Simulation summary

La2Mo2O9 in P-1 / r²SCAN+U / reaction Gibbs energy ΔG of the OH-to-O step: 2.45 eV / ΔG_OH*: 2.12 eV / absolute difference between 1.6 eV and the free energy change of the OH-to-O step: 0.85 eV